Simulation summary

W$_5$Au [No. 65] / PET-MAD-S 1.6 (machine-learned potential) / volume: 16.0 Å³/atom
Zr$_4$PdAu [No. 123] / DFT (PBEsol) / volume: 20.0 Å³/atom